compound, symmetry, case, functional, remark, result
monoclinic Nb9Te16Se2, Cm, middle pair, r2SCAN meta-GGA, -, density of states N(E) averaged over approximately E_F ± 0.4 eV 0.443 states/eV per atom; pairwise interaction energy ΔE_int (positive = repulsive) 0.229 eV
monoclinic SnPd8Sb2, C2/m, -, HSE06 hybrid DFT, doubtful: it includes the strain energy of another functional's geometry, ΔE_f -0.64 eV/atom
monoclinic Zn7S4Se3, Cm, "cadmium atom occupying a zinc lattice site (site 4 of 7), substituted fraction x = 1/14", r2SCAN+SOC, -, energy of substitution 0.46 eV
tetragonal GaInZn2Sr, I4mm, -, DFT (PBEsol), -, theoretical electronic band gap 0.00 eV
monoclinic BiY6Se5, C2/m, "neutral nitrogen interstitial, 36-atom supercell, elemental reference states", r2SCAN+SOC, doubtful: it includes the strain energy of another functional's geometry, defect formation enthalpy ΔH_f -1.83 eV
MgNiZn11, P-1, "Ga substituting for Zn (next to 10 Zn), 1 in 22", r2SCAN meta-GGA, -, lattice constant a 5.037 angstrom; lattice parameter b 6.797 angstrom; c 6.504 angstrom; average distance from the impurity site to the 10 nearest atoms 2.619 angstrom; ΔV/V (per-atom volumes) 0.674 %
cubic Al12Mn, Im-3, "gold atom occupying an aluminum lattice site, 8.33% Au-doped", r2SCAN meta-GGA, -, density of states N(E) averaged over approximately E_F ± 0.4 eV 0.410 states/eV per atom
PtPd4Cu4, I4/mmm, -, r2SCAN meta-GGA, -, density of states N(E) averaged over approximately E_F ± 0.4 eV 0.864 states/eV per atom
rhombohedral ordered Ba0.5Ca0.5F, R-3m, -, DFT (PBEsol), -, lowest zone-center optical phonon frequency (negative if imaginary) 106.1 cm-1
monoclinic PdZrSrTe3, P2_1/m, "(010) slab, film thickness 8.2 Å", r2SCAN meta-GGA, -, mean nearest-neighbour distance 2.770 angstrom; z_max − z_min of the slab's atomic positions 7.905 angstrom; minimum distance between any two atoms 2.624 angstrom
Ru3PtPd2Si3, Pm, "Ag substituting for Pt, 1 in 4", DFT (PBEsol), -, energy of substitution 1.64 eV
monoclinic Pb4SSeTe2, Cm, "(010) slab, film thickness 11.0 Å", vdW-DF3-opt1, -, theoretical E_g^dir 0.709 eV